First-principles data

- W2Mo2S7Se (Pm), -0.5% biaxial strain in the (001) plane: MACE-MPA-0+D3(BJ) (machine-learned potential) strain energy per atom 0.944 meV per atom, mean in-plane stress (negative in compression) -1.687 GPa
- ordered SrHf0.5Zr0.5O3 (I4/m, no. 87): optB88-vdW (remark: doubtful: it includes the strain energy of another functional's geometry) ΔE_f -3.85 eV per atom
- TlScF4 (P4/mmm, no. 123), [001] axis strained uniaxially by +1%: DFT-PBEsol strain energy per atom 0.289 meV per atom, uniaxial stress (tension positive) 0.664 GPa
- PVO4 (Cmmm), +1.2% biaxial strain in the (001) plane: DFT-PBEsol total magnetic moment per atom 0.00 μB/atom
- 2H-CuAlO2 (P63/mmc): DFT-r2SCAN theoretical smallest valence-to-conduction band gap at the same k-point 2.884 eV
- ordered Mg0.75Zn0.25O (Pmm2, no. 25), +0.75% equibiaxial strain in (010): DFT-PBEsol (remark: without LO-TO splitting) highest optical phonon frequency at Γ 539 cm-1
- BiScAl2O6 (P21/c, no. 14): DFT-PBEsol mass per unit volume 5.652 g/cm^3, average nearest-neighbor distance 1.848 Å, lattice parameter a 5.201 Å, b-axis length 5.236 Å, c lattice constant 9.965 Å, β angle of the conventional unit cell 119.0 °
- Sb2AsPF (C2/m, no. 12), -1% equibiaxial strain in (001): PBE+D3(BJ) longest As bond length in the first coordination shell 2.711 Å, relative change in the (001) interplanar spacing 0.773 %